DFT results

Task: estimate the HSE06 with spin–orbit coupling result for holes in Ca2SnO4 (Cmce).
Answer: Seebeck coefficient at 900 K (doping 1e+18 per cm³) 887 μV/K, Seebeck coefficient at 900 K (doping 1e+19 per cm³) 689 μV/K, Seebeck coefficient at 900 K (doping 1e+20 per cm³) 491 μV/K and Seebeck coefficient at 900 K (doping 1e+21 per cm³) 295 μV/K

Task: estimate the r2SCAN result for Sc3OsAl3Si2 (P-62m).
Answer: quadrupole coupling size (Os) 22.3 MHz and highest NQR line (Os) 11.2 MHz

Task: estimate the r2SCAN result for the Hf-Zr-Cr-Bi compound Hf3Zr3CrBi2 (P-62m, #189).
Answer: Curie temperature 154 K, mean field temperature 295 K, Curie Weiss temperature 295 K and magnon bandwidth 141 meV

Q: What does r²SCAN with spin–orbit coupling give for electrons in Bi2Ge3Te6 (R-3m) (remark: The undoped crystal's own electrons and holes change the coefficient by 10 μV/K or more up to 10¹⁹ per cm³ at 300 K, up to 10¹⁹ at 600 K and up to 10²⁰ at 900 K, and the second set's often at heavier doping and lower temperature too. Those values, of which some even have their sign reversed, hang on the gap, and on giving electrons and holes the same relaxation time. r2SCAN usually makes a gap too narrow. HSE06 gives these bands a gap of 0.19 eV)?
A: The Seebeck coefficient at 600 K (doping 1e+18 per cm³) is 137 μV/K and the Seebeck coefficient at 600 K (doping 1e+19 per cm³) is 62 μV/K.

Q: What does r²SCAN+rVV10 give for monoclinic MgGeO3(11-1) with a cubic Si(111) overlayer?
A: The work of separation is 1.90 J/m² and the interface dipole is 0.24 eV.

Q: What does r²SCAN with spin–orbit coupling give for the bismuth gallium selenide BiGaSe3 (Ama2, #40) (remark: The undoped crystal's own electrons and holes change the coefficient by 10 μV/K or more up to 10¹⁸ per cm³ at 900 K, and the second set's often at heavier doping and lower temperature too. Those values hang on the gap, and on giving electrons and holes the same relaxation time. r2SCAN usually makes a gap too narrow. HSE06 gives these bands a gap of 1.48 eV)?
A: The undoped Seebeck coefficient (a, 600 K) is -146 μV/K.

Q: What does r2SCAN give for zircon-type EuAsO4?
A: The other spins edge below the valence band top is 0.32 eV and the other spins edge above the conduction band bottom is 3.77 eV.

Q: What does r²SCAN+U shifted to the HSE06 gap give for the strontium nickel iridium oxide Sr3NiIrO6 (R-3c, #167)?
A: The refractive index at 589 nm is 1.16.

Task: estimate the r²SCAN with spin–orbit coupling result for SrVAsO6 (P-31c, #163) (remark: The holes are so heavy that they may hop rather than move in bands, which the calculation assumes).
Answer: undoped Seebeck coefficient (a, 900 K) -888 μV/K

Q: What does r2SCAN give for TiAuZn4 (P6/mmm)?
A: The quadrupole coupling size (Au) is 278 MHz and the highest NQR line (Au) is 139 MHz.

Task: estimate the r2SCAN result for CuGe2P3 (Imm2).
Answer: rms displacement at 298 K (P, a) 0.082 Å, rms displacement at 298 K (P, b) 0.078 Å and rms displacement at 298 K (P, c) 0.080 Å

Task: estimate the r2SCAN result for a neutral copper-site vacancy in Sr2Cu2CoO2S2 (I4/mmm, #139) (Cu-rich).
Answer: formation energy 0.0 eV